Simulation summary

r²SCAN+U gives tetragonal spinel Mn₃O₄ an enthalpy of formation of -2.06 eV atom⁻¹. In the lab, it shows a formation enthalpy of -1380 kJ/mol (298 K).